| formula | space group | functional | remark | calculated E<sub>g</sub>,dir^TASK − E<sub>g</sub>,fund^TASK [eV] |
|---|---|---|---|---|
| orthorhombic Ta<sub>2</sub>Ca<sub>2</sub>O<sub>7</sub> | Cmcm | TASK | - | 0.00 |
| trigonal SnLuSbO<sub>6</sub> | P312 | TASK | - | 0.00 |
| triclinic SiAsS | P-1 | TASK | - | 0.71 |
| orthorhombic Nb<sub>2</sub>Ca<sub>2</sub>O<sub>7</sub> | Cmcm | TASK | - | 0.03 |
| Ruddlesden-Popper ZrBa<sub>2</sub>O<sub>4</sub> | - | TASK | - | 0.13 |
| TiOF2 | P4/mmm | TASK | - | 0.00 |
| Ca2TiO4 | I4/mmm | TASK | - | 0.28 |
| orthorhombic GaTmS<sub>3</sub> | Ama2 | TASK | 4f levels left out | 0.00 |
| rhombohedral Rb<sub>3</sub>CO<sub>3</sub>F | R-3c | TASK | - | 0.09 |
| Ruddlesden-Popper TiSr<sub>2</sub>O<sub>4</sub> | I4/mmm | TASK | - | 0.14 |
| orthorhombic K<sub>3</sub>TeCl | Pnma | TASK | - | 0.04 |
| orthorhombic SnSCNF | Pnma | TASK | - | 0.17 |